DFT results

When V_Cd in zinc-blende cadmium telluride (F-43m) (total magnetic moment 0 μB for q = 0 and 1 μB for q = -1) is calculated with HISS (remark: one charge is never the lowest (negative U); one vibration describes it poorly; from an extrapolated curve; such barriers missed their lab check, and real ones can be far lower), the activation barrier for capture of an electron at charge 0, Marcus model is 0.02 eV, the hole capture barrier E_b (classical, CCD, initial charge state q = -1) is 0.40 eV and the Marcus barrier for hole capture in charge state -1 is 0.08 eV.
When interstitial Fe in zinc-blende GaAs (F-43m) (net spin 4 μB at charge +2 and 3 μB at charge +1, in a metastable form at charge +2) is calculated with r2SCAN meta-GGA (remark: one charge would lose its carrier to a band; from an extrapolated curve; such barriers missed their lab check, and real ones can be far lower), the activation barrier for capture of an electron at charge +2, Marcus model is 2.10 eV, the hole capture barrier E_b (classical, CCD, initial charge state q = +1) is 0.22 eV and the Marcus barrier for hole capture in charge state +1 is 0.22 eV.
When the Al_Si–Cr_i center in silicon-I (total magnetic moment 4 μB for q = +1 and 5 μB for q = 0) is calculated with HISS (remark: the carrier changes its orbital on the way; such barriers missed their lab check, and real ones can be far lower), the Marcus barrier for hole capture in charge state 0 is 0.35 eV.
We ran HSE06 hybrid DFT on H_i in cubic yttrium oxide (M_tot = 1 μ_B at q = 0, M_tot = 0 μ_B at q = -1, metastable state at q = 0) (remark: one charge is never the lowest (negative U); the host also self-traps holes; such barriers missed their lab check, and real ones can be far lower) and found that its Marcus barrier for hole capture in charge state -1 is 0.03 eV.
When Sc_Al in alpha-alumina (R-3c) (total magnetic moment 0 μB for q = 0 and 1 μB for q = -1) is calculated with HSE06 hybrid DFT (remark: from an extrapolated curve; such barriers missed their lab check, and real ones can be far lower), the activation barrier for capture of an electron at charge 0, Marcus model is 0.10 eV.
We ran HSE06 hybrid DFT on the W_In–V_Ga center in IGZO (P2/m) (cation-ordered structure, In site coordinated by 6 O, average distance 2.19 Å, total magnetic moment 2 μB for q = +2 and 1 μB for q = +1) (remark: such barriers missed their lab check, and real ones can be far lower) and found that its activation barrier for capture of an electron at charge +2, Marcus model is 0.45 eV, its hole capture barrier E_b (classical, CCD, initial charge state q = +1) is 0.01 eV and its Marcus barrier for hole capture in charge state +1 is 0.02 eV.
We ran HSE06 hybrid DFT on Y_Ca in fluorite calcium fluoride (M_tot = 1 μ_B at q = 0, M_tot = 0 μ_B at q = -1, metastable state at q = -1) (remark: one charge is never the lowest (negative U); one charge would lose its carrier to a band; from an extrapolated curve; such barriers missed their lab check, and real ones can be far lower) and found that its activation barrier for capture of an electron at charge 0, Marcus model is 0.37 eV.
We ran HSE06 hybrid DFT on C_O in o-hafnium oxide (Pca2_1) (O site surrounded by 4 Hf atoms averaging 2.18 Å away, m_tot(q = +2) = 0 μB, m_tot(q = +1) = 1 μB, q = +1 not in its ground-state configuration) (remark: it has rearranged away from the named sites; such barriers missed their lab check, and real ones can be far lower) and found that its activation barrier for capture of an electron at charge +2, Marcus model is 0.04 eV and its Marcus barrier for hole capture in charge state +1 is 2.48 eV.
When the Be_Ga–Mg_Ga center in wurtzite gallium nitride (P6_3mc) (total magnetic moment 1 μB for q = -1 and 0 μB for q = -2) is calculated with HSE06 hybrid DFT (remark: the pair isn't bound at some charges; from an extrapolated curve; such barriers missed their lab check, and real ones can be far lower), the activation barrier for capture of an electron at charge -1, Marcus model is 1.21 eV, the hole capture barrier E_b (classical, CCD, initial charge state q = -2) is 0.14 eV and the Marcus barrier for hole capture in charge state -2 is 0.05 eV.
We ran HSE06 hybrid DFT on Re_Ga in β-gallium oxide (C2/m) (at the Ga site with 6 O neighbors (average distance 2.00 Å), spin moment 2 μB in the +2 charge state and 3 μB in the +1 charge state) (remark: the carrier changes its orbital on the way; the host also self-traps holes; such barriers missed their lab check, and real ones can be far lower) and found that its Marcus barrier for hole capture in charge state +1 is 0.16 eV.
We ran r2SCAN meta-GGA on Zn_Sn in tetragonal rutile tin dioxide (total magnetic moment 3 μB for q = +1 and 2 μB for q = 0) (remark: the same atoms are lower as another defect; one charge would lose its carrier to a band; such barriers missed their lab check, and real ones can be far lower) and found that its activation barrier for capture of an electron at charge +1, Marcus model is 1.97 eV, its hole capture barrier E_b (classical, CCD, initial charge state q = 0) is 0.21 eV and its Marcus barrier for hole capture in charge state 0 is 0.21 eV.
When B on Ge's site in α-quartz GeO2 (P3121) (net spin 1 μB at charge 0 and 0 μB at charge -1) is calculated with HISS (remark: other motions may carry the capture; the carrier changes its orbital on the way; one vibration describes it poorly; such barriers missed their lab check, and real ones can be far lower), the Marcus barrier for hole capture in charge state -1 is 0.08 eV.
We ran DD-r²SCAN on Zr on Si's site next to Zr on Si's site in alpha-quartz SiO2 (P3221) (net spin 1 μB at charge +1 and 0 μB at charge 0) (remark: it has rearranged away from the named sites; the pair isn't bound at some charges; one vibration describes it poorly; such barriers missed their lab check, and real ones can be far lower) and found that its Marcus barrier for hole capture in charge state 0 is 0.00 eV.
When V_As in zinc-blende aluminum arsenide (total magnetic moment 1 μB for q = 0 and 0 μB for q = -1) is calculated with r2SCAN meta-GGA (remark: one charge is never the lowest (negative U); such barriers missed their lab check, and real ones can be far lower), the activation barrier for capture of an electron at charge 0, Marcus model is 0.02 eV and the Marcus barrier for hole capture in charge state -1 is 0.17 eV.
When the P_C–Sc_Si center in 4H-silicon carbide (on the quasi-cubic site of C and the quasi-cubic site of Si, net spin 1 μB at charge +1 and 0 μB at charge 0) is calculated with DD-r²SCAN (remark: such barriers missed their lab check, and real ones can be far lower), the Marcus barrier for hole capture in charge state 0 is 0.00 eV.
When Cr_Ti in anatase titanium dioxide (I4_1/amd) (total magnetic moment 1 μB for q = +3 and 2 μB for q = +2) is calculated with r2SCAN meta-GGA (remark: the same atoms are lower as another defect; the spin is unsure; a lower electronic state was found; the carrier changes its orbital on the way; such barriers missed their lab check, and real ones can be far lower), the activation barrier for capture of an electron at charge +3, Marcus model is 0.41 eV.
We ran HSE06 hybrid DFT on the B_Si–C_Si center in beta-silicon nitride (total magnetic moment 0 μB for q = -1 and 1 μB for q = -2) (remark: the pair isn't bound at some charges; other motions may carry the capture; from an extrapolated curve; such barriers missed their lab check, and real ones can be far lower) and found that its Marcus barrier for hole capture in charge state -2 is 0.96 eV.
We ran DD-r²SCAN on In_C in diamond (carbon) (total magnetic moment 2 μB for q = +1 and 1 μB for q = 0) (remark: the carrier changes its orbital on the way; such barriers missed their lab check, and real ones can be far lower) and found that its Marcus barrier for hole capture in charge state 0 is 0.58 eV.